DFT results

Compound; Case; Method; Remark; ¹¹⁵In C_Q [MHz]
amorphous InGaZnO4 of low density (5.53 g/cm³); "In atom (bonded to 5 O; 3.82 Å from the defect) at an O vacancy (charge +2; the missing O was bonded to 2 In and 1 Ga; nearest metals In at 2.4 Å, In at 2.5 Å, Ga at 2.9 Å, Ga at 3.0 Å and Zn at 3.1 Å)"; LAK on r2SCAN geometries; "such values missed their lab check, which had only other elements; a learned potential made the glass; the sign means little, as η is near 1"; -185